Calculated properties

the aqueous reaction CH3C(O)OOH + H16GeO2Si9 (SMILES [OH][Ge]1([OH])[SiH]2[SiH2][SiH]3[SiH2][SiH]([SiH2]2)[SiH2][SiH]1[SiH2]3) → CH3COOH + H16GeO3Si9 (SMILES [OH][Ge]1([OH])[O][SiH]2[SiH2][SiH]3[SiH2][SiH]([SiH2]2)[SiH2][SiH]1[SiH2]3) (undissociated solutes at 1 mol L⁻¹ in pure water, no explicit solvent molecules) was studied in ωB97M-V/C-PCM//B3LYP-D4 (remark: checked against only a few measurements), where its reaction free energy at 25 °C equals -432.6 kJ mol⁻¹. Within PBE0-D3(BJ)/SMD//B3LYP-D4, HF + Si(OH)<sub>3</sub>(OSiF(OH)<sub>2</sub>) → 2 SiF(OH)<sub>3</sub> (aqueous) (undissociated solutes at 1 mol L⁻¹ in pure water, no explicit solvent molecules) (remark: checked against only a few measurements; the continuum hydrates HF too weakly) is found to have a reaction free energy at 25 °C of -30.6 kJ mol⁻¹.